With r²SCAN+D3(BJ), we obtain for HfSSe (P-3m1) (P-3m1 order with 38% unlike pairs) a relative energy vs. the P3m1 ordering with 25% heteroatomic pairs of 0.119 meV atom⁻¹.
With PBE, we obtain for MgZnSe2 (P63mc) (P3m1 order with 50% unlike pairs) a relative energy vs. the P3m1 ordering with 25% heteroatomic pairs of 4.075 meV atom⁻¹.
Calculations on GaInN2 (No. 156) (P3m1 ordered phase, 50% dissimilar pairs) with GFN1-xTB (tight binding) yield a relative energy vs. the P3m1 ordering with 25% heteroatomic pairs of -5.224 meV atom⁻¹.
Calculations on SnSiC2 (P63mc) (P3m1 order with 50% unlike pairs) with HSE06 (remark: doubtful: it includes the strain energy of another functional's geometry) yield a relative energy vs. the P3m1 ordering with 25% heteroatomic pairs of -17.89 meV atom⁻¹.
With PBEsol, we obtain for Cd2SSe (P3m1) (P3m1 order with 38% unlike pairs) a relative energy vs. the P3m1 ordering with 25% heteroatomic pairs of 0.235 meV atom⁻¹.
With PBE0, we obtain for In4TeSe2S (No. 156) (P3m1 ordered phase, 12% dissimilar pairs) (remark: doubtful: it includes the strain energy of another functional's geometry) a relative energy vs. the P3m1 ordering with 25% heteroatomic pairs of 0.359 meV atom⁻¹.
Calculations on AlGaN2 (No. 156) (P3m1 ordered phase, 12% dissimilar pairs) with SCAN (remark: doubtful: it includes the strain energy of another functional's geometry) yield a relative energy vs. the P3m1 ordering with 25% heteroatomic pairs of -0.058 meV atom⁻¹.
Calculations on MoNbCN (No. 156) (P3m1 ordered phase, 62% dissimilar pairs) with PBEsol (remark: doubtful: it includes the strain energy of another functional's geometry) yield a relative energy vs. the P3m1 ordering with 25% heteroatomic pairs of 12.62 meV atom⁻¹.